DFT results

formula	symmetry	system	functional	result
yttrium dioxymonocyanamide (101̄1)	P3̄m1, No. 164	-	band alignment in G0W0 (on r2SCAN's bands)	ionisation potential of the most stable crystal face from one-shot GW 7.22 eV; G0W0 electron affinity of the most stable surface 1.26 eV
Zn₂₃Cr₇TiSnN₃₂ (011)	Cm, No. 8	non-spin-polarized	r²SCAN	surface energy 1.1 J/m²
Ag₂BeSiSe₂S₂	P1, No. 1	-	r2SCAN+rVV10	formation energy per atom -0.6 eV per atom
Pb₈Zr₅Ti₃O₂₄	Pm, No. 6	-	HSE	theoretical E_gap 3.6 eV